First-principles data

Compound & System & Functional & Remark & Anharmonic wavenumber estimated from a Morse potential [cm-1] \\
\hline
α-cristobalite SiO2(101) with 4.9 single silanols per nm² & band of the O-H stretch of hydrogen-bonded OH bonded to Si (one mode per cell) at the reacting site before the step O-Hf(OMe)3* → O-HfH(OMe)2* + H2C=O (earlier: Hf(OMe)4 monomer binds at O-H and loses OMe as MeOH), 1.6 nm² cell & r2SCAN+rVV10 & such values missed their lab check in r2SCAN+rVV10; rough for a hydrogen-bonded group & 3121 \\